First-principles data

When ScCo4Al8 (space group I4/mmm) is calculated with r²SCAN, the Bader volume averaged over Sc sites is 11.3 Å^3, the Bader volume averaged over Co sites is 22.3 Å^3 and the Bader volume averaged over Al sites is 9.6 Å^3.

When NiPd2 (space group Pnma, orthorhombic) is calculated with r²SCAN, the Bader volume averaged over Ni sites is 10.9 Å^3 and the Bader volume averaged over Pd sites is 15.2 Å^3.

We ran r²SCAN on Mg3CoPd12 (space group P4/mmm, tetragonal) and found that its Bader volume averaged over Mg sites is 5.3 Å^3, its Bader volume averaged over Co sites is 11.1 Å^3 and its Bader volume averaged over Pd sites is 17.7 Å^3.

We ran r²SCAN on NiPd6Pt2 (space group C2/m, monoclinic) and found that its Bader volume averaged over Ni sites is 10.6 Å^3, its Bader volume averaged over Pd sites is 14.6 Å^3 and its Bader volume averaged over Pt sites is 16.8 Å^3.

We ran r2SCAN+rVV10 on PuHIBr (space group R3m, rhombohedral) and found that its Bader volume averaged over Pu sites is 19.9 Å^3, its Bader volume averaged over H sites is 7.5 Å^3, its Bader volume averaged over I sites is 40.6 Å^3 and its Bader volume averaged over Br sites is 34.3 Å^3.

When Sr2Al (space group C2/m, monoclinic) is calculated with r²SCAN, the Bader volume averaged over Sr sites is 35.7 Å^3 and the Bader volume averaged over Al sites is 54.7 Å^3.

When SrY3 (space group P-6m2) is calculated with r²SCAN, the Bader volume averaged over Sr sites is 28.6 Å^3.

We ran r2SCAN+U on CeMoF6 (space group P312) and found that its Bader volume averaged over Ce sites is 18.8 Å^3, its Bader volume averaged over Mo sites is 12.9 Å^3 and its Bader volume averaged over F sites is 16.5 Å^3.